crystal  symmetry  system  functional  result
V2Ru4ZnSi  P4/nmm  +3% biaxial strain in the (100) plane  MACE-MPA-0 (machine-learned potential)  strain energy per atom 27.17 meV per atom; ⟨σ∥⟩ (tension positive) 9.960 GPa
GaAlFe₂Cr₄  Pmmn, No. 59  (010) in-plane biaxial strain of -2%  GGA-PBEsol  strain energy per atom 14.24 meV per atom; ⟨σ∥⟩ (tension positive) -10.47 GPa
HgZnCu₄Ge₂S₂Se₆  Cm, No. 8  (001) in-plane biaxial strain of +3%  SevenNet-l3i5+D3(BJ) (machine-learned potential)  strain energy per atom 11.08 meV per atom; ⟨σ∥⟩ (tension positive) 2.723 GPa
InRhU  P6̄2m, No. 189  (0001) in-plane biaxial strain of +0.5%  MACE-MPA-0 (machine-learned potential)  strain energy per atom 0.250 meV per atom; ⟨σ∥⟩ (tension positive) 0.374 GPa
ilmenite-type VCuO₃  R3̄, No. 148  +1.5% uniaxial strain parallel to [0001]  GGA-PBEsol  strain energy per atom 0.839 meV per atom; uniaxial stress (+ tensile, − compressive) 2.341 GPa
NbBaS₃  Pm3̄m, No. 221  (001) in-plane biaxial strain of +0.5%  PET-MAD-S 1.6 (machine-learned potential)  strain energy per atom 0.562 meV per atom; ⟨σ∥⟩ (tension positive) 0.758 GPa
SiGeS₄  I4̄, No. 82  -3% (100) biaxial strain, out-of-plane dimension fixed  GGA-PBEsol  strain energy per atom 11.39 meV per atom; ⟨σ∥⟩ (tension positive) -2.544 GPa
CdZn₃Mg₄Se₈  C2, No. 5  +1.5% uniaxial strain parallel to [001]  MACE-MPA-0 (machine-learned potential)  strain energy per atom 0.926 meV per atom; uniaxial stress (+ tensile, − compressive) 0.753 GPa
Y3TaO7  Cmcm  -3% biaxial strain in the (010) plane, other dimensions held  PET-OMat-S (machine-learned potential)  strain energy per atom 30.26 meV per atom; ⟨σ∥⟩ (tension positive) -12.86 GPa
SbInO₃  Pnma, No. 62  under +3.6% shear between [010] and [001]  GGA-PBEsol  strain energy per atom 4.020 meV per atom; shear component of the stress tensor 2.675 GPa
Nb₃B₄  Immm, No. 71  (100) in-plane biaxial strain of +2%  PET-OMat-S (machine-learned potential)  strain energy per atom 13.20 meV per atom; ⟨σ∥⟩ (tension positive) 9.578 GPa
NbLi₃S₂Se₂  Cmm2, No. 35  (100) in-plane biaxial strain of -0.8%  r²SCAN  strain energy per atom 0.404 meV per atom; ⟨σ∥⟩ (tension positive) -0.217 GPa
Li₆PO₅I  F4̄3m, No. 216  (001) in-plane biaxial strain of +2%  MS0  strain energy per atom 2.302 meV per atom; ⟨σ∥⟩ (tension positive) 2.484 GPa
silicon tetrafluoride  C2/c, No. 15  +2% (001) biaxial strain, out-of-plane dimension fixed  r2SCAN+D3(BJ)  strain energy per atom 0.819 meV per atom; ⟨σ∥⟩ (tension positive) 0.446 GPa
Cd4ZnHgSe5Te  Cm  +3% uniaxial strain along [001]  PET-OMat-S (machine-learned potential)  strain energy per atom 3.360 meV per atom; uniaxial stress (+ tensile, − compressive) 1.214 GPa
Cs4Tl4Te4SeS  P-1  -2.25% biaxial strain in the (001) plane  PET-OMat-S+D3(BJ) (machine-learned potential)  strain energy per atom 1.405 meV per atom; ⟨σ∥⟩ (tension positive) -0.195 GPa